First-principles data

With r2SCAN+SOC, we obtain for a neutral Zr-site vacancy (13-fold site) in tetragonal Mg1 Pt1 Zr2 [P4mm, no. 99] (calculated in a cell of 32 atoms) a density of states within about 0.4 eV of the Fermi energy of 0.609 states/eV per atom.
Calculations on Fe substituting for Ni in PdNiGe [P4/nmm] (25% Fe) with DFT (r2SCAN) yield a density of states within about 0.4 eV of the Fermi energy of 0.336 states/eV per atom, a degree of spin polarisation around EF of -42.54 %, a M_tot per cell of 1.856 μB and a largest on-site spin moment of 2.228 μB.
Calculations on AlB3N3As [Pm] with MS-B86bl yield a density of states within about 0.4 eV of the Fermi energy of 0.144 states/eV per atom.
Calculations on trigonal C2 Hf3 N4 Ti3 [P3m1, no. 156] with DFT (r2SCAN) yield a density of states within about 0.4 eV of the Fermi energy of 0.312 states/eV per atom.
Calculations on In substituting for Ge (next to 6 Cu and 3 Sc) in ScCuGe [P-62m] (16.7% In) with HISS yield a density of states within about 0.4 eV of the Fermi energy of 0.185 states/eV per atom.
Calculations on Ni7PdPt8 [C2/m] (far pair) with DFT-PBEsol yield a density of states within about 0.4 eV of the Fermi energy of 1.509 states/eV per atom, a degree of spin polarisation around EF of -32.15 %, a M_tot per cell of 14.78 μB, a largest on-site spin moment of 0.742 μB and an E_int of the pair (< 0 for attraction) of 0.023 eV.
With DFT-PBEsol, we obtain for a neutral N-site vacancy (site 3 of 3) in tetragonal C2 Hf4 N3 Zr1 [I4mm, no. 107] (calculated in a cell of 50 atoms) a density of states within about 0.4 eV of the Fermi energy of 0.249 states/eV per atom.
Calculations on Sb at the Sn position (site 1 of 3) in orthorhombic La2 Pd3 Sn4 Zn1 [C222, no. 21] (on 1 of 12 sublattice sites) with DFT-PBEsol yield a density of states within about 0.4 eV of the Fermi energy of 0.452 states/eV per atom.
Calculations on Ta2Ge [I4/mcm] with r2SCAN+D3(BJ)-ATM yield a density of states within about 0.4 eV of the Fermi energy of 0.555 states/eV per atom.
With r2SCAN+SOC, we obtain for a neutral Zr vacancy (site 1 of 2) in Zr4NbN5 [R-3m] (30-atom cell) (remark: doubtful: the average over energy may be far from the value at the Fermi level itself, and can even change the other way) a density of states within about 0.4 eV of the Fermi energy of 0.314 states/eV per atom.
With DFT-PBEsol, we obtain for triclinic Hf1 N8 Nb2 V2 Zr3 [P1, no. 1] a density of states within about 0.4 eV of the Fermi energy of 0.326 states/eV per atom and an enthalpy of mixing ΔH_mix from the Cm end members Hf2NbVN4 and Zr2NbVN4 of 0.983 meV/atom.
Calculations on monoclinic Ag2 Pd1 Pt1 Rh2 [C2/m, no. 12] with DFT (r2SCAN) yield a density of states within about 0.4 eV of the Fermi energy of 1.204 states/eV per atom and an enthalpy of mixing ΔH_mix from the P2/m end members RhPtAg and PdRhAg of -3.082 meV/atom.
With DFT (r2SCAN), we obtain for Ni at the Pt position in monoclinic Fe2 Pd1 Pt1 [P2/m, no. 10] (on 1 of 8 sublattice sites) a density of states within about 0.4 eV of the Fermi energy of 0.610 states/eV per atom, a degree of spin polarisation around EF of -59.27 %, a M_tot per cell of 56.81 μB and a largest on-site spin moment of 3.304 μB.
Calculations on Pd substituting for Ir in IrAl3 [P63/mmc] (5.56% Pd) with DFT-PBEsol yield a density of states within about 0.4 eV of the Fermi energy of 0.232 states/eV per atom.
Calculations on Fe at the Ni position in cubic Ga7 Ni3 [Im-3m, no. 229] (on 1 of 12 sublattice sites) with r2SCAN+rVV10 yield a density of states within about 0.4 eV of the Fermi energy of 0.330 states/eV per atom.
Calculations on a neutral Pt-on-Mo antisite defect (site 3 of 3) in orthorhombic Al1 Mo5 Pt1 Ru1 [Pmm2, no. 25] (calculated in a cell of 32 atoms) with DFT (r2SCAN) yield a density of states within about 0.4 eV of the Fermi energy of 0.690 states/eV per atom.
With DFT (r2SCAN), we obtain for Zn at the Pd position in orthorhombic Pd2 Pt5 Y1 [Pbam, no. 55] (on 1 of 8 sublattice sites) a density of states within about 0.4 eV of the Fermi energy of 0.860 states/eV per atom.
With DFT-PBEsol, we obtain for monoclinic Ba3 Ge4 In2 [C2/m, no. 12] a density of states within about 0.4 eV of the Fermi energy of 0.244 states/eV per atom.
Calculations on tetragonal As1 La4 Te7 [P-4m2, no. 115] with hybrid DFT (HSE06) (remark: doubtful) yield a density of states within about 0.4 eV of the Fermi energy of 0.170 states/eV per atom.
With HLE17, we obtain for rhombohedral C1 Sb1 Ti2 [R-3m, no. 166] a density of states within about 0.4 eV of the Fermi energy of 0.889 states/eV per atom.
With DFT (r2SCAN), we obtain for Zr at the Nb position in tetragonal Ir2 Nb1 Rh1 [P4/mmm, no. 123] (on 1 of 8 sublattice sites) a density of states within about 0.4 eV of the Fermi energy of 0.444 states/eV per atom.
Calculations on Cd at the Al position (4-fold site) in orthorhombic Ag2 Al2 Sr1 [Cmme, no. 67] (on 1 of 12 sublattice sites) with DFT-PBEsol yield a density of states within about 0.4 eV of the Fermi energy of 0.504 states/eV per atom.
With optB88-vdW, we obtain for Cd at the Zn position in tetragonal Mg2 Sc1 Zn1 [P4mm, no. 99] (on 1 of 8 sublattice sites) a density of states within about 0.4 eV of the Fermi energy of 0.710 states/eV per atom.
With hybrid DFT (HSE06), we obtain for a neutral Co-site vacancy in cubic Co2 Rh1 [Fd-3m, no. 227] (calculated in a cell of 24 atoms) a density of states within about 0.4 eV of the Fermi energy of 0.385 states/eV per atom, a degree of spin polarisation around EF of -46.11 %, a M_tot per cell of 37.05 μB and a largest on-site spin moment of 2.271 μB.
With DFT (r2SCAN), we obtain for Hg at the Au position (5-fold site) in orthorhombic Al1 Au3 Sr2 Zn4 [C222, no. 21] (on 1 of 9 sublattice sites) a density of states within about 0.4 eV of the Fermi energy of 0.427 states/eV per atom.
With r2SCAN+rVV10+SOC, we obtain for Pt substituting for Au (next to 12 Pd) in Pd8Au3 [C2/m] (1 in 9) a density of states within about 0.4 eV of the Fermi energy of 1.354 states/eV per atom.
Calculations on a neutral Ta vacancy (4-fold site) in Ta5B2P [Fmmm] (32-atom cell) with hybrid DFT (HSE06) yield a density of states within about 0.4 eV of the Fermi energy of 0.249 states/eV per atom.
With WC, we obtain for monoclinic Co3 Fe1 Mn1 Ni2 Pt1 [P2/m, no. 10] a density of states within about 0.4 eV of the Fermi energy of 1.179 states/eV per atom, a degree of spin polarisation around EF of -24.26 % and a largest on-site spin moment of 3.182 μB.
Calculations on monoclinic N7 Nb3 Ti4 [C2/m, no. 12] with HSE12s yield a density of states within about 0.4 eV of the Fermi energy of 0.293 states/eV per atom.
Calculations on monoclinic Mo5 Ta1 [C2/m, no. 12] with SOGGA yield a density of states within about 0.4 eV of the Fermi energy of 0.539 states/eV per atom.
Calculations on Ag substituting for In (next to 4 Au and 2 Ni) in NiAu5In4 [P-1] (1 in 12) with hybrid DFT (HSE06) yield a density of states within about 0.4 eV of the Fermi energy of 0.324 states/eV per atom.
Calculations on a neutral Rh vacancy in Rh2Cu5 [P-1] (28-atom cell) with DFT (r2SCAN) yield a density of states within about 0.4 eV of the Fermi energy of 0.839 states/eV per atom.